First-principles data

| compound | case | method | remark | result |
|---|---|---|---|---|
| In-Ga-Zn oxide (amorphous, 4:2:3 metal atomic ratio) | O atom (neighbours Zn at 1.89 Å (which has 4 O), Zn at 1.94 Å (4 O), In at 2.02 Å (6 O); 3.25 Å from the defect) at an O vacancy holding one H (charge -1; as H on metal; the missing O was bonded to 2 In and 1 Ga; nearest metals Ga at 1.7 Å, In at 2.1 Å, Zn at 2.7 Å, In at 3.4 Å and Zn at 3.5 Å) | HSE06 ΔSCF on r²SCAN geometries | not checked against measurements; a learned potential made the glass; it may ionize in a larger cell; metals trap two of the electrons, and in HSE06 such forms are almost never as stable as charge +1; includes a lasting rearrangement of the glass; without the cell's charged background, about 0.2 eV higher per unit of positive charge | O 1s binding energy relative to the average for oxygen in the defect-free film -1.31 eV |
| monoclinic HfO2(001) on amorphous SiO2 | O atom (bonded to 3 Hf at 2.07 to 2.10 Å; 2.8 Å from the defect's centre; 3.2 Å into the monoclinic HfO2 from the interface) at an O vacancy with added 2 H (charge 0; 1.2 Å into the monoclinic HfO2 from the interface) in a stack | HSE06 ΔSCF | atoms' shifts narrowly missed their lab check; one small model of the interface | O 1s core-level shift relative to the same atom in the defect-free structure -0.07 eV |